Calculated properties

Crystal	Space group	System	Functional	Remark	Result
reaction FeBr(CO)3(g) → FeBr(CO)2(g) + CO(g)	-	-	r2SCAN-D4//ωB97X-D3(BJ)	not checked against measurements; a ground state's spin is unsure	D_0 1.33 eV
amorphous In-Ga-Zn oxide (In:Ga:Zn = 2:1:1)	-	In atom (bonded to 6 O; 3.97 Å from the defect) at an O vacancy (charge +2; the missing O was bonded to 3 In and 1 Zn; nearest metals In at 2.2 Å, In at 2.6 Å, Zn at 2.7 Å, In at 2.7 Å and In at 3.3 Å)	LAK on r2SCAN geometries	such values missed their lab check, which had only other elements; a learned potential made the glass; includes a lasting rearrangement of the glass	C_Q(¹¹⁵In) -275 MHz
second transition state in the aqueous oxidation of the Si-Si bond of Si(OH)3-SiH3 (a cluster model of silicon) by H2O2	-	3 further explicit waters, etchant at 1 mol/L, multistep oxidation; at this point: H transfer	B3LYP-D4/C-PCM	-	silicon–silicon separation along the bond to the leaving group 2.370 Å; imaginary frequency (absolute value) 508 1/cm
alpha-quartz SiO2	P3_221	Cu replacing Si, most stable configuration of each charge state	DD-r2SCAN	a doubtful electronic state; not checked against measurements	Ω_rel at q = 0 7.8 Å^3
InGaZnO4	P2/m	N–Zn defect pair (N_O–Zn_Ga), Ga and Zn ordered in rows, charge +3, C1 symmetry, local vibrational mode: the 3rd highest of 3, mostly of atoms other than the defect's N	r²SCAN	its lab check passed, but had no case like this; may lie within the host's longitudinal optical band	harmonic wavenumber 727 1/cm; harmonic wavenumber after ¹⁴N → ¹⁵N isotopic substitution at the defect N atom 725 1/cm
amorphous Si3N4 with 4.3 NH2 and 4.3 NH per nm²	-	(diisopropylamino)silane adsorbed, 1.16 nm² cell	ωB97M-V//r2SCAN+rVV10	not checked against measurements; one patch of a glass that a learned potential made; the slab has a lower form	non-dissociative adsorption energy (negative if bound) -0.78 eV
polar orthorhombic (Pca21) Hf0.5Zr0.5O2 with Ca on 3.12% of the cation sites and compensating vacancies on 1.56% of the O sites	-	stress-free, one quasi-random Zr16Hf15CaO63 cell, uniform polarization reversal with oxygen crossing the cation planes, through Pbcm	GGA-PBEsol	the same calculation in r2SCAN+rVV10 missed its lab check; real films switch at far lower fields	ideal coercive field from the steepest point of the switching energy profile, forward 17.0 MV/cm; backward-switching intrinsic E_c, from the steepest gradient of the energy–polarization path 17.1 MV/cm
bare (-111) surface of monoclinic HfO2	-	surface O atom (bonded to 2 Hf, and to Si of the adsorbate; 0.1 Å above the adsorbate-free surface's top heavy atom) beside reacted SiH4 (split into SiH3 (on O) and H (on Hf)), surface coverage 0.76 nm⁻²	r2SCAN ΔSCF on r2SCAN+rVV10 geometries	its lab check passed, but had no case like this; other products may be lower	BE(O 1s) relative to E_vac of the surface prior to adsorption (single-line experimental calibration) 535.92 eV; O 1s binding energy shift relative to the substrate peak 0.44 eV; initial-state O 1s chemical shift referenced to the substrate signal -0.23 eV; ΔBE_final(O 1s) vs. substrate peak 0.67 eV
V_O + N near the interface of a-Al2O3 on a-InGaZn4O7	-	depth in a-Al2O3 = 0.2 Å, relative to interface 1	r²SCAN	one site in one model; a nearby site is lower; a lower state of another sort isn't counted; not checked against measurements	dissociation energy for release of a free N atom, defect charge q = +1 in both initial and final states 3.91 eV
gaseous RhO⁺	-	triplet, cation of: rhodium monoxide	ωB97M-V//ωB97X-D3(BJ)	the singlet is spin-contaminated, so the true gap is probably about twice this	ΔE_elec(singlet − triplet) 0.38 eV
the aqueous cleavage of the Si-O bond of Si(OH)2F-OSiH3 (a cluster model of SiO2) by acetic acid	-	3 further explicit waters, etchant at 1 mol/L, associative path	ωB97M-V/SMD//B3LYP-D4	this method missed its lab check; the change with temperature is unreliable	Gibbs free energy barrier at 80 °C (largest rise from the reactants or any preceding minimum) 87.9 kJ/mol; log10 of the pseudo-first-order Eyring rate constant per bond in s⁻¹ at 80 °C and 1 mol/L etchant -0.1
hydroxyl-covered α-Al2O3(0001) surface bearing 15.3 bridging OH groups nm⁻²	-	reaction O-H* + AlH3(NEtMe2) → O-AlH2(NEtMe2)* + H2 (first ligand exchange), surface cell area 1.37 nm²	ωB97M-V//r2SCAN+rVV10	not checked against measurements	ΔE_ads before reaction (negative if bound) -1.16 eV; ΔE_rxn from the separated reactants to the separated products -1.32 eV; energy of the separated products relative to the separated reactants, at the best site found -1.85 eV; reaction energy excluding product desorption (separated reactants to adsorbed products) -1.43 eV; product desorption energy 0.11 eV